compound, case, functional, remark, E_seg relative to a substitutional site in bulk NiSi2 (negative if bound) [eV]
W replacing Ni at the Σ5 (210) symmetric tilt boundary about [001] in fluorite-structured NiSi2, "substituting for Ni 1.9 Å from the boundary plane, one solute atom per 1.30 nm²", DFT-r2SCAN, not checked against measurements, -0.50